{"compound": "K2NiVS4", "space_group": "Fddd", "method": "r2SCAN meta-GGA", "mean Ni spin magnetic moment including the spin polarization it induces [Bohr magnetons]": 1}
{"compound": "Ca6Pd3Au", "space_group": "P21/m", "method": "r2SCAN meta-GGA", "enthalpy of formation [eV per atom]": -0.57}